Computed values

SrGa2Se4 (space group Cccm) by DFT-r2SCAN -> bulk modulus B 33 GPa
pre-perovskite PbTiO3 (space group I4/m) by DFT-r2SCAN -> bulk modulus B 68 GPa; vs measured: PbTiO3 (tetragonal perovskite, P4mm): bulk modulus 85.7 GPa (X-ray diffraction)
SmCrTeO6 (space group P-31c) by r2SCAN+U -> bulk modulus B 158 GPa
γ-TeO2 (space group P212121) by DFT-r2SCAN -> bulk modulus B 28 GPa; vs measured: TeO2 (paratellurite, P41212): bulk modulus 44.4 GPa (powder, isothermal, diamond anvil cell XRD)